tetragonal MgKCsS2 [P-4m2, No. 115] was studied in GGA-PBEsol, where its lowest zone-center optical phonon frequency (negative if imaginary) equals 42.13 cm^-1, its ε∞ (isotropic average) equals 4.236, its long-wavelength refractive index n∞ averaged over polarisation directions equals 2.058 and its birefringence Δn (ne − no) equals 0.050.

Within LDA, trigonal TeSe [P3221, No. 154] ((0001) in-plane biaxial strain of -1.6%) is found to have a lowest zone-center optical phonon frequency (negative if imaginary) of 43.95 cm^-1.

monoclinic W3TaSi8 [C2/m, No. 12] was studied in PET-MAD-S 1.6 (machine-learned potential), where its lowest zone-center optical phonon frequency (negative if imaginary) equals 107.6 cm^-1.

Within GGA-PBE, trigonal AlInPAs [P3m1, No. 156] ((0001) in-plane biaxial strain of -2.4%) is found to have a lowest zone-center optical phonon frequency (negative if imaginary) of 63.03 cm^-1.

monoclinic Ti2ThO6 [C2/m, No. 12] (+3% uniaxial deformation along [001]) was studied in r²SCAN, where its lowest zone-center optical phonon frequency (negative if imaginary) equals 112.5 cm^-1.

hexagonal WC [P-6m2, No. 187] was studied in PET-MAD-S 1.6 (machine-learned potential), where its lowest zone-center optical phonon frequency (negative if imaginary) equals 573.0 cm^-1.

Within SevenNet-l3i5 (machine-learned potential), MgZnSc4O8 [F-43m] is found to have a lowest zone-center optical phonon frequency (negative if imaginary) of 114.7 cm^-1.

Within PBE+D3(BJ), hexagonal AlB2N3 [P63/mmc, No. 194] is found to have a lowest zone-center optical phonon frequency (negative if imaginary) of -300.1 cm^-1.

LiNbO3-type TaLiO3 (+0.75% uniaxial deformation along [11-20]) was studied in GGA-PBE, where its lowest zone-center optical phonon frequency (negative if imaginary) equals 132.6 cm^-1.

Within GGA-PBEsol, rhombohedral Ga3In4As7 [R3m, No. 160] is found to have a lowest zone-center optical phonon frequency (negative if imaginary) of 26.37 cm^-1.

Within SevenNet-l3i5 (machine-learned potential), orthorhombic ReW [Cmmm, No. 65] ((100) in-plane biaxial strain of +2%) is found to have a lowest zone-center optical phonon frequency (negative if imaginary) of 47.87 cm^-1.

Within r²SCAN, orthorhombic GeSi3O8 [Immm, No. 71] (+3% equibiaxial strain in (010), other strain components zero) is found to have a lowest zone-center optical phonon frequency (negative if imaginary) of 183.7 cm^-1.

Ta4NbMo3C4 [Pm] was studied in MACE-MPA-0 (machine-learned potential), where its lowest zone-center optical phonon frequency (negative if imaginary) equals 78.17 cm^-1.

cubic MgKH3 [Pm-3m, No. 221] ((001) in-plane biaxial strain of +1.5%) was studied in GGA-PBE, where its lowest zone-center optical phonon frequency (negative if imaginary) equals 175.5 cm^-1.

trigonal GaIn2NAs2 [P3m1, No. 156] was studied in r²SCAN, where its lowest zone-center optical phonon frequency (negative if imaginary) equals 28.31 cm^-1.

rhombohedral ZnCdSe2 [R3m, No. 160] was studied in LDA, where its lowest zone-center optical phonon frequency (negative if imaginary) equals 40.96 cm^-1.